Simulation summary

PbY2Te4 in P2/m, #10 | HSE | theoretical least direct gap 1.74 eV
ErSc(BO3)2 in R-3, #148 | r²SCAN (remark: 4f levels left out) | theoretical least direct gap 5.15 eV
Hg3TeS2 in Cc, #9 | HSE | theoretical least direct gap 0.12 eV
Cd2GeS4 in I-42m | HSE | theoretical least direct gap 3.12 eV | theoretical band gap with spin-orbit coupling 3.00 eV | density 3.93 g/cm³ | energy above competing phases 1 meV/atom
Zn2SiTe4 in I-42m | HSEsol | theoretical least direct gap 2.37 eV | theoretical band gap with spin-orbit coupling 1.75 eV | density 5.36 g/cm³ | energy above competing phases 16 meV/atom
Zn2GeS4 in I-42m, #121 | HSE | theoretical least direct gap 3.62 eV | theoretical band gap with spin-orbit coupling 3.60 eV
CaHgZn2O4 in I-42m | HSE | theoretical least direct gap 2.05 eV
MgZrO3 in R-3 | HSE | theoretical least direct gap 6.23 eV